First-principles data

crystal  space group  case  method  remark  ionisation energy [eV]
MgMnZn2Cl8  -  two-dimensional crystal  LDA  -  6.24
MnSeO3  Pnma  (100) facet, film 6.0 angstroms in thickness  LDA  not the ground state  5.49
antifluorite Na2Se  Fm-3m  (110) surface, 14.5 Å film  HSE06@PBE  -  5.26
rutile GeO2  -  (001) facet, film 5.8 angstroms in thickness  HSE06@PBE  -  9.56